First-principles data

Q: What does r²SCAN+rVV10 give for the hexagonal La(0001)/ScAlN2(010) [wurtzite (10-10)] interface?
A: The shortest distance across the interface is 2.72 Å and the interfacial dipole energy is 1.73 eV.

Task: estimate the r²SCAN+rVV10 with HSE06 band edges result for a Nb(110)/Y2SiO5(−111) (X2 oxyorthosilicate structure) stack.
Answer: electron barrier height 2.19 eV